InGaZnO4 (space group #10), missing Zn atom neighboring an Al substitutional on Ga, cation-ordered cell, M = 0 μB at charge 0, M = 1 μB at charge -1, metastable structure in charge state 0
functional: HSE06
remark: one charge is never the lowest (negative U); may be a broken-symmetry spin state; such barriers missed their lab check, and real ones can be far lower
Marcus barrier for conduction-band electron capture by the 0 charge state: 0.43 eV
E_b (Marcus), hole capture, q = -1: 0.00 eV

anatase TiO2 (space group #141), Co substitutional on Ti, total magnetic moment 4 μB for q = -1 and 3 μB for q = -2
functional: HSE06
remark: the host also self-traps holes; such barriers missed their lab check, and real ones can be far lower
E_b (Marcus), hole capture, q = -2: 0.60 eV

alpha-Al2O3 (space group R-3c), Mg on Al's site next to interstitial H, net spin 0 μB at charge 0 and 1 μB at charge -1, in a metastable form at charge 0
functional: HISS
remark: one charge is never the lowest (negative U); other motions may carry the capture; one vibration describes it poorly; from an extrapolated curve; such barriers missed their lab check, and real ones can be far lower
E_b (Marcus), hole capture, q = -1: 0.31 eV

C (space group Fd-3m), N on C's site, net spin 0 μB at charge +1 and 1 μB at charge 0
functional: HISS
remark: other motions may carry the capture; the carrier changes its orbital on the way; such barriers missed their lab check, and real ones can be far lower
E_b (Marcus), hole capture, q = 0: 0.70 eV

tetragonal SrTiO3 (space group #140), Zn substitutional on Ti, total magnetic moment 1 μB for q = -1 and 0 μB for q = -2
functional: HISS
remark: one charge is never the lowest (negative U); depends on the cell's size; may include a distortion of the host itself; from an extrapolated curve; such barriers missed their lab check, and real ones can be far lower
Marcus barrier for conduction-band electron capture by the -1 charge state: 0.67 eV
E_b (Marcus), hole capture, q = -2: 0.09 eV

wurtzite GaN (space group #186), missing N atom neighboring a B substitutional on Ga, total magnetic moment 0 μB for q = +3 and 1 μB for q = +2
functional: DD-r2SCAN
remark: one charge is never the lowest (negative U); such barriers missed their lab check, and real ones can be far lower
Marcus barrier for conduction-band electron capture by the +3 charge state: 0.60 eV
classical hole trapping barrier from configuration-coordinate potential energy curves, defect charge +2 before capture: 0.00 eV
E_b (Marcus), hole capture, q = +2: 0.00 eV

zircon (ZrSiO4), N substitutional on O, net spin moment: 2 μB for charge +3, 1 μB for charge +2, metastable defect configuration for charge +2
functional: DD-r2SCAN
remark: one charge is never the lowest (negative U); the same atoms are lower as another defect; one vibration describes it poorly; such barriers missed their lab check, and real ones can be far lower
Marcus barrier for conduction-band electron capture by the +3 charge state: 1.52 eV
classical hole trapping barrier from configuration-coordinate potential energy curves, defect charge +2 before capture: 0.10 eV
E_b (Marcus), hole capture, q = +2: 0.04 eV

3C-SiC (space group #216), missing C atom, total magnetic moment 0 μB for q = +2 and 1 μB for q = +1
functional: DD-r2SCAN
remark: such barriers missed their lab check, and real ones can be far lower
Marcus barrier for conduction-band electron capture by the +2 charge state: 0.01 eV
classical hole trapping barrier from configuration-coordinate potential energy curves, defect charge +1 before capture: 0.65 eV
E_b (Marcus), hole capture, q = +1: 0.69 eV

ZB GaAs, As self-interstitial, net spin moment: 1 μB for charge 0, 0 μB for charge -1, metastable defect configuration for charge 0
functional: DD-r2SCAN
remark: other motions may carry the capture; such barriers missed their lab check, and real ones can be far lower
Marcus barrier for conduction-band electron capture by the 0 charge state: 0.01 eV
E_b (Marcus), hole capture, q = -1: 0.31 eV

hafnon (HfSiO4), Cu substitutional on Hf, total magnetic moment 2 μB for q = -1 and 1 μB for q = -2
functional: HSE06
remark: the carrier changes its orbital on the way; such barriers missed their lab check, and real ones can be far lower
E_b (Marcus), hole capture, q = -2: 0.03 eV

cubic In2O3, As substitutional on O, total magnetic moment 1 μB for q = +4 and 0 μB for q = +3
functional: r2SCAN
remark: it has rearranged away from the named sites; one charge is never the lowest (negative U); such barriers missed their lab check, and real ones can be far lower
Marcus barrier for conduction-band electron capture by the +4 charge state: 0.00 eV

diamond cubic Si (space group Fd-3m), Zn on Si's site next to Zn on Si's site, net spin 2 μB at charge 0 and 1 μB at charge -1
functional: HISS
remark: the spin is unsure; such barriers missed their lab check, and real ones can be far lower
E_b (Marcus), hole capture, q = -1: 0.30 eV